Computed values

* Pb2CdI6 in P-31m, trigonal, external pressure of 1.5 GPa: HSE06+D3 (remark: without LO-TO splitting) highest zone-center phonon frequency 125 cm-1
* Ni2CuSn in I4/mmm, tetragonal, under biaxial strain of +1% in the (001) plane: PBEsol (remark: without LO-TO splitting) highest zone-center phonon frequency 246 cm-1
* Fe3Al in Fm-3m, +1% biaxial strain in the (001) plane: HSE12s (remark: doubtful: the cells may be in different spin or electronic states, so their differences needn't come from the stated change; without LO-TO splitting) highest zone-center phonon frequency 351 cm-1
* LaNiCuSi in P63mc, hexagonal: PET-OMat-S (machine-learned potential) (remark: without LO-TO splitting) highest zone-center phonon frequency 334 cm-1
* Zn2Cd4SeTe5 in P3m1, +3% biaxial strain in the (0001) plane: Stillinger-Weber (force field) (remark: without LO-TO splitting) highest zone-center phonon frequency 277 cm-1
* In2Ga3P4Sb in R3m, rhombohedral, under biaxial strain of +1.6% in the (0001) plane: r²SCAN (remark: without LO-TO splitting) highest zone-center phonon frequency 361 cm-1
* MnAu4 in I4/m, tetragonal, at the lattice parameters of TiAu4: PBEsol (remark: without LO-TO splitting) highest zone-center phonon frequency 167 cm-1
* LiZn2GaO4 in I-42m, tetragonal: HSE06 (remark: without LO-TO splitting) highest zone-center phonon frequency 659 cm-1
* SnGeO2 in P4mm, tetragonal, biaxially strained by -4.5% in the (001) plane, cell otherwise fixed: r2SCAN+rVV10 (remark: without LO-TO splitting) highest zone-center phonon frequency 588 cm-1
* BaAu2Sn2 in I4/mmm: r²SCAN (remark: without LO-TO splitting) highest zone-center phonon frequency 134 cm-1
* SrPtAs2 in P2/m: PBEsol (remark: without LO-TO splitting) highest zone-center phonon frequency 236 cm-1
* RbK2NaBr4 in P2/m, monoclinic, at the lattice parameters of RbK2NaI4: r²SCAN (remark: without LO-TO splitting) highest zone-center phonon frequency 113 cm-1
* InAl3AsSb3 in Cm, at 2 GPa: r²SCAN (remark: without LO-TO splitting) highest zone-center phonon frequency 362 cm-1
* ZnSbO2I in P21/m: r²SCAN (remark: doubtful: it relaxed to a cell whose proportions differ from the given one's by over 8%; without LO-TO splitting) highest zone-center phonon frequency 627 cm-1
* Ti3Fe2Ga in P4/mmm: MACE-MPA-0 (machine-learned potential) (remark: without LO-TO splitting) highest zone-center phonon frequency 306 cm-1
* HfTiRuZn in I4/mmm: HISS (remark: without LO-TO splitting) highest zone-center phonon frequency 264 cm-1